We ran r2SCAN on Hf2 Pt9 Sc1 [P4/mmm] and found that its C11 is 346 GPa, its C12 is 186 GPa, its C13 is 187 GPa, its C33 is 344 GPa, its C44 is 136 GPa and its C66 is 135 GPa.